Computed values

Calculations on the neutral Mg vacancy (site 4 of 5) in Mg15Si (space group No. 187) (supercell of 48 atoms) with r²SCAN yield an average DOS within approximately ±0.4 eV of the Fermi level of 0.368 states/eV per atom. Calculations on the neutral Zr vacancy in Cu2Ga2NiPdZr2 (space group No. 115) (vs. pure elements, 32 atoms/cell) with optB88-vdW (remark: doubtful: it includes the strain energy of another functional's geometry) yield a formation energy of 0.61 eV. With HISS, we obtain for the (11-20) facet of La2LuO6Sc (space group No. 187) (slab thickness = 7.5 Å) a theoretical band gap of 4.76 eV. Calculations on CuSb5Ti10 (space group No. 5) with LDA yield an average DOS within approximately ±0.4 eV of the Fermi level of 1.001 states/eV per atom. Calculations on the (1 0 1) facet of Cs2I4Te (space group No. 139) (slab thickness = 12.9 Å) with HSE06 yield an average nearest-neighbor distance of 3.248 angstrom, a vertical distance between the film's topmost and bottommost nuclei of 9.985 angstrom and a smallest interatomic separation of 2.951 angstrom. Calculations on the (11-20) facet of C3Nb2VW (space group No. 160) (slab thickness = 7.7 Å) with PBEsol yield an average DOS within approximately ±0.2 eV of the Fermi level of 0.570 states/eV per atom. With PBEsol, we obtain for C replacing N (next to 6 Y) in N2ScY (space group No. 164) (substitution level 1/24) (remark: doubtful) a total spin magnetic moment of the cell of 0.500 μ_B and a largest local magnetic moment (spin contribution) of 0.256 μ_B. Calculations on the (0 1 0) facet of MgS3Zn2 (space group No. 44) (slab thickness = 5.8 Å) with HSE06 yield a theoretical band gap of 3.73 eV.